Calculated properties

When zincblende indium monoarsenide is calculated with r2SCAN meta-GGA (remark: the host's gap nearly or wholly closes in this functional), the In–As stretching force constant for the 4 nearest As neighbors is 5.2 eV/Å².